At the r2SCAN level, K3Tl(TeO3)2 in P-3 shows a shear modulus of 14 GPa and a Young's modulus of 36 GPa. According to r2SCAN, Ag4HfTe4 in I-42m has a lattice thermal conductivity in its best direction at 300 K by the Boltzmann equation in r2SCAN of 0.90 W/(m K). According to Boltzmann equation in r2SCAN, Li2HgSiTe4 in I-42m has a share of the lattice thermal conductivity that is tunnelling between modes at 300 K by the Boltzmann equation in r2SCAN of 5.15 %, a ratio of the best direction's lattice thermal conductivity to the worst's at 300 K by the Boltzmann equation in r2SCAN of 1.42, a lattice thermal conductivity in its worst direction at 300 K by the Boltzmann equation in r2SCAN of 1.20 W/(m K), a mean width of the phonons, as a share of their frequency, at 300 K by the Boltzmann equation in r2SCAN of 2.94 % and a mean lattice thermal conductivity at 300 K by the Boltzmann equation in r2SCAN of 1.54 W/(m K). According to HSE06, Ca2Zr3O8 in C2/m has a calculated least direct gap of 5.51 eV. According to r2SCAN, marcasite-type ruthenium diarsenide in Pnnm has a bulk modulus of 163 GPa. According to HSE06, SnSi2O6 in C2/c has a calculated band gap of 5.2 eV. At the r2SCAN+U level, Rb2VO3 in Cmcm shows a lowest optical vibration of 81 cm⁻¹. At the r2SCAN level, Co2Al3 in P-3m1 shows a formation energy of -0.3 eV/atom. At the r2SCAN level, ErBiO3 in R3c shows a shear modulus of 29 GPa and a Young's modulus of 75 GPa. According to r2SCANh, Li3SbO4 in P2/c has an electronic permittivity of 3.17, a lowest optical vibration at Γ of 137 cm⁻¹ and a highest vibration at Γ, with the longitudinal shift of 780 cm⁻¹. According to DD-RSH-CAM, magnesium aluminium oxide (MgAl2O4) in Imma has a calculated excess of the least direct gap over the band gap by DD-RSH-CAM of 0.00 eV. According to r2SCAN, Cu6FeSnS8 in F-43m has a density of 4.57 g/cm³, an energy above competing phases of 12 meV/atom, a cohesive energy of 3.85 eV/atom and a states at Fermi level of 0.56 per eV per atom. According to HSE06, Sc2SiTe in R-3m (remark: without scattering by electrons; metallic, and in good metals electrons carry most of the heat; the lattice part leaves out scattering by electrons, so may be too high) has an electronic thermal conductivity by Wiedemann Franz at 300 K (r2SCAN) of 34.00 W/(m K), a lattice thermal conductivity along a at 300 K by the Boltzmann equation in HSE06 of 8.29 W/(m K), a lattice thermal conductivity along b at 300 K by the Boltzmann equation in HSE06 of 8.29 W/(m K), a lattice thermal conductivity along c at 300 K by the Boltzmann equation in HSE06 of 8.17 W/(m K), a mean lattice thermal conductivity with one isotope of each element at 300 K by the Boltzmann equation in HSE06 of 8.61 W/(m K) and a lattice thermal conductivity in its best direction at 300 K by the Boltzmann equation in HSE06 of 8.29 W/(m K). According to r2SCAN+rVV10, Rb2PbO2 in P-1 has a volume of 24 Å³/atom. According to an optimally tuned hybrid with spin-orbit coupling, CaAs2O6 in P-31m has a calculated band gap of 6.8 eV. According to r2SCAN, Cd4O3S in I-42m has a formation energy of -1.1 eV/atom.